{"compound": "clean AlN(10-10) surface", "system": "surface Al atom (bonded to 3 N, and to Cl of the adsorbate; level with the adsorbate-free surface's top heavy atom; Al-N 1.88 to 1.94 Å, Al-adsorbate Cl 2.33 Å; one of 2 alike) beside the adsorbed product of the step TiCl4 → TiCl3* + Cl*, adsorption density 1.08 nm⁻²", "method": "r2SCAN on r2SCAN+rVV10 geometries", "remark": "the product may have lower forms", "initial-state Bader charge of Al (no core hole) [e]": 2.40, "Bader charge on Al in the core-hole state, including the charge of the hole [e]": 2.56, "difference between the highest and lowest initial-state Al 2p3/2 shifts of like atoms [eV]": 0.16}
{"compound": "α-alumina", "space_group": "R-3c", "system": "O–Hf defect pair (O_i–Hf_Al), net charge +1 e", "method": "DFT-r2SCAN", "Al Bader charge (one atom, 2.5 Å from the defect center) [e]": 2.51, "O Bader charge (one atom, 2.7 Å from the defect center) [e]": -1.67, "O Bader charge (one atom, 2.8 Å from the defect center) [e]": -1.58, "Al Bader charge (one atom, 2.8 Å from the defect center) [e]": 2.51, "O Bader charge (one atom, 3.0 Å from the defect center) [e]": -1.56, "O Bader charge (one atom, 3.1 Å from the defect center) [e]": -1.60}